Crystal, Case, Theory, Remark, Bader effective charge of the P being attacked [e], QTAIM charge of the leaving O atom [e], net Bader charge on the reacting molecule's Br [e], Bader charge of the transferred hydrogen [e]
borophosphosilicate glass with three B and two P to 14 Si (modelled as Si28B6P4O75), "reaction P-O + HBr → P-Br + H-O of one molecule with one P-O bond, at one 1.56 Å bond picked for a low transition state, with the attacked P bonded to 4 O, and the leaving O to 1 B and 1 P at an angle of 110° to the bond, with the molecule beside it, before it reacts", r2SCAN+rVV10, the glass is a bond-switching model; other bonds change too; the molecule is no longer intact at the start, 3.81, -1.45, -0.61, 0.57